Computed values

Formula  Space group  System  expt.  Method  Polycrystalline longitudinal sound velocity [km/s]  Isotropic aggregate V_S [km/s]  θ_D from elastic constants [K]
NaCl-type SnS  -  -  SnS (Pnma): longitudinal speed of sound = 3.715 km/s (ultrasonic pulse echo), transverse speed of sound = 1701 m/s (ultrasonic pulse echo); SnS (orthorhombic layer, Pnma): Debye temperature = 300 K (calorimetric, three-dimensional Debye fit over narrow temperature range)  LDA  4.539  2.556  297.8
PbOs  P2_13  -  -  r2SCAN  3.433  1.605  201.4
Ni4NaSb12  Im-3  -  -  PET-OMat-S (machine-learned potential)  4.001  2.036  237.0
Re2RbO6  Fd-3m  -  -  PET-OMat-S (machine-learned potential)  5.788  3.374  448.9
B1 SiC  -  -  SiC (3C, F-43m): Debye temperature = 1200 K (300 K); SiC (P63mc): longitudinal speed of sound = 12.03 km/s (ceramic, pressureless sintered Regular Hexoloy, residual porosity, density 3.152 g/cm3, ultrasonic); SiC (phase not stated): transverse speed of sound = 7640 m/s (ceramic, density 3.1 g/cm3, acoustic microscopy pulse echo)  PBE  11.33  7.060  1140
NaCl-type HgSe  -  -  HgSe (zincblende, F-43m): Debye temperature = 151 K (from elastic constants, low-temperature limit)  PET-OMat-S (machine-learned potential)  2.925  1.479  169.9
hcp Au  -  -  Au (Fm-3m): longitudinal speed of sound = 3.24 km/s (approximate), Debye temperature = 175 K (Bloch-Grüneisen fit to resistivity); Au (phase not stated): transverse speed of sound = 1200 m/s (from measured elastic properties)  PBE  3.059  1.154  148.0
MoRb2O4  Fd-3m  -  -  PET-OMAD-S (machine-learned potential)  3.836  2.143  264.7
PdPtSi  F-43m  -  -  PET-OMat-S (machine-learned potential)  4.345  1.741  234.5
TlCl  Fm-3m  -  TlCl (CsCl type, Pm-3m): longitudinal speed of sound = 2.276 km/s (300 K, Hill average from single-crystal constants, ultrasonic pulse), transverse speed of sound = 1.147 km/s (300 K, Hill average from single-crystal constants, ultrasonic pulse), Debye temperature = 125.6 K (300 K, from elastic constants, Hill average from single-crystal constants)  PET-OMAD-S (machine-learned potential)  2.213  0.985  104.5
Sc3GaGe  Pm-3m  -  -  rev-vdW-DF2  5.348  3.107  351.1
rock-salt MgS  Fm-3m  -  -  SevenNet-l3i5 (machine-learned potential)  7.045  4.055  512.8
B1 ScN  -  -  Debye temperature = 721 K  SevenNet-l3i5 (machine-learned potential)  9.498  5.726  835.9
PdS  P6_3mc  -  -  r2SCAN  4.031  1.068  135.8
ZrPtSn  F-43m  -  -  MACE-MPA-0+D3(BJ) (machine-learned potential)  4.599  2.297  276.8
CdCsCl3  Pm-3m  on the lattice of CsCdBr3  -  SevenNet-0 (machine-learned potential)  2.613  1.486  149.7